CeNiBi2 (P4/nmm, no. 129) by DFT-HSE06 → theoretical energy band gap 0.00 eV
Ba2SrMoO6 (C2/m) by DFT-HSE06 → theoretical energy band gap 3.53 eV
K4(H3AsO4)(HSO4)2(SO4) (P-1) by DFT-HSE06 → theoretical energy band gap 6.41 eV
Na3Eu(CO3)3 (Ama2, no. 40) by DFT-HSE06 → theoretical energy band gap 2.78 eV